- Bi$_4$CaTi$_3$ (space group Fmmm), vanadium on the titanium site (site 2 of 2), 1 in every 12 substituted: PET-OMat-S (machine-learned potential) substitutional energy 1.0 eV
- (100) AsCrTe surface (space group Pca2$_1$), thickness t = 9.4 Å: GGA-PBEsol electron affinity χ 4.7 eV
- MoNTi (space group P4/nmm): r²SCAN density of states N(E) averaged over approximately E$_F$ ± 0.4 eV 0.530 states/eV per atom, Hill shear modulus 135.3 GPa, modulus of elasticity (Hill average) 346.0 GPa, elastic tensor component C$_{11}$ 454.8 GPa, elastic tensor component C$_{12}$ 108.9 GPa, elastic tensor component C$_{13}$ 184.3 GPa
- LaPtAuSi2 (space group P4/nmm), (100) surface, 12.9 Å film: r²SCAN density of states N(E) averaged over approximately E$_F$ ± 0.2 eV 0.451 states/eV per atom
- MnPd4Al5 (space group P4/mmm): PBEsol+DMFT largest lasting magnetic moment of any d shell in the paramagnetic regime 2.509 Bohr magnetons, largest instantaneous d-shell moment m$_{inst}$ 2.912 Bohr magnetons
- Au2AgZn4 (space group R-3m), (0001) surface, 13.8 Å film: HSE06 (remark: doubtful: it includes the strain energy of another functional's geometry) E$_{surf}$ 0.8 J m⁻²
- (100) BaPdSi$_3$ surface (space group I4mm), thickness t = 4.4 Å: AM05 density of states N(E) averaged over approximately E$_F$ ± 0.2 eV 0.524 states/eV per atom
- (110) Hf$_5$MoRu$_4$ surface (space group P4/mmm), thickness t = 6.8 Å: GGA-PBEsol (remark: doubtful) density of states N(E) averaged over approximately E$_F$ ± 0.2 eV 1.108 states/eV per atom
- (010) ordered In$_{0.5}$Ga$_{0.5}$Sb surface (space group Pmc2$_1$), thickness t = 7.7 Å: MS2 (remark: doubtful: it includes the strain energy of another functional's geometry) E$_{surf}$ 0.4 J m⁻²
- Al$_4$FeLa (space group Pmma), lead on the aluminum site (next to 6 Al, 2 Fe and 4 La), 1 in every 16 substituted: GGA-PBEsol substitutional energy 0.5 eV
- Cd$_2$MgS$_6$Zn$_3$ (space group P31m): MACE-MPA-0 (machine-learned potential) atomic volume 23 Å^3/atom
- GaLiSSe (space group I2$_1$2$_1$2$_1$): GGA-PBEsol average electron effective mass 0.28 mₑ
- Ge$_3$Ir$_4$La$_2$Nb (space group P$\bar{4}$m2), neutral lanthanum-site vacancy, 30-atom simulation cell: GGA-PBEsol density of states N(E) averaged over approximately E$_F$ ± 0.4 eV 0.620 states/eV per atom
- Ag$_3$In (space group C2/m), neutral silver-site vacancy (site 3 of 3), 32-atom simulation cell: HSE06 density of states N(E) averaged over approximately E$_F$ ± 0.4 eV 0.277 states/eV per atom
- Ba2Ga3Al (space group Fmmm), La substituting for Ba (next to 4 Al and 8 Ga), 1 in 8: r²SCAN cell length a 8.859 Å, b lattice parameter 10.15 Å, unit-cell parameter c 15.32 Å, average nearest-neighbor distance at the 12-coordinate dopant site 3.515 Å, ΔV$_{atom}$/V$_{atom}$ -2.560 %
- Cd3ZnSe2Te2 (space group Pm), neutral Te vacancy (next to 2 Cd and 2 Zn), 32-atom cell, from the pure elements: SOGGA (remark: doubtful: it includes the strain energy of another functional's geometry) E$_f$ 2.8 eV
- (10$\bar{1}$0) AlCo$_5$ surface (space group P$\bar{6}$2m), thickness t = 14.9 Å: r²SCAN net magnetization 1.4 μ_B/atom
- CdSe (space group R3m), neutral Cd vacancy (site 3 of 3), 24-atom cell: LDA (remark: doubtful: the moment doesn't fit the electron count, so bands are partly filled on this k-mesh) total spin moment per cell 0.663 Bohr magnetons, largest single-site spin moment (m$_{max}$) 0.076 Bohr magnetons
- IrMg$_6$ (space group Cmcm), neutral carbon interstitial, 42-atom simulation cell: LDA density of states N(E) averaged over approximately E$_F$ ± 0.4 eV 0.418 states/eV per atom
- (100) Ag$_4$Au$_5$ surface (space group I4/mmm), thickness t = 4.3 Å: r2SCAN+D4 E$_{surf}$ 1.4 J m⁻²
- NiPdPt$_{10}$ (space group Cm): MACE-MPA-0 (machine-learned potential) Hill shear modulus 39.19 GPa, modulus of elasticity (Hill average) 110.9 GPa, highest Gamma-point phonon wavenumber of the calculated cell 181.8 1/cm, Poisson's ratio ν$_H$ in the Hill approximation 0.415, polycrystalline longitudinal elastic wave velocity v$_l$ 3.780 km/s, aggregate shear-wave velocity V$_S$ 1.438 km/s
- AlLaPt (space group Pnma): GGA-PBEsol atomic volume 21 Å^3/atom
- (11$\bar{2}$0) Al$_2$Cu$_3$Pt$_2$ surface (space group R3m), thickness t = 4.1 Å: PET-OMAD-S (machine-learned potential) E$_{surf}$ 1.8 J m⁻²
- AlLaO$_3$ (space group C2/c): HSE06 calculated electronic band gap 6.2 eV [experimental value: AlLaO3 (amorphous): band gap = 5.6 eV]
- Y6Ir3CoNi2Zn3 (space group Imm2): r²SCAN mass per unit volume 8.561 g/cm3, average nearest-neighbor distance 2.638 Å, cell length a 8.259 Å, b lattice parameter 12.47 Å, unit-cell parameter c 5.586 Å, average distance between Co and its 10 nearest neighbours 2.819 Å
- Br$_3$K (space group R$\bar{3}$m), tellurium on the bromine site (2-fold site), 1 in every 24 substituted: MACE-MPA-0 (machine-learned potential) substitutional energy 0.8 eV
- (100) Ga$_4$GeSb$_2$Te surface (space group I$\bar{4}$2m), thickness t = 12.1 Å: HISS calculated electronic band gap 1.0 eV
- N$_7$NaP$_4$ (space group C2/c), tin on the phosphorus site (site 1 of 2), 1 in every 16 substituted: r²SCAN total spin moment per cell 1 Bohr magnetons, largest single-site spin moment (m$_{max}$) 0.454 Bohr magnetons
- FeNiO$_4$Sn (space group Imma), bismuth on the iron site, 1 in every 4 substituted: optPBE-vdW spin polarization near the Fermi level -24.76 %, total spin moment per cell 4.867 Bohr magnetons, largest single-site spin moment (m$_{max}$) 3.434 Bohr magnetons
- AsIrZr (space group Imm2), neutral antisite zirconium on the arsenic sublattice, 24-site supercell, all Δμ = 0 relative to the elemental phases: r²SCAN E$_f$ 1.1 eV
- (11$\bar{2}$0) S$_2$Sc$_3$ surface (space group R$\bar{3}$m), thickness t = 7.1 Å: HSE06 (remark: doubtful: it includes the strain energy of another functional's geometry) E$_{surf}$ 1.2 J m⁻²
- Sr4AuZn3 (space group Pmm2): r2SCAN+SOC density of states N(E) averaged over approximately E$_F$ ± 0.4 eV 0.749 states/eV per atom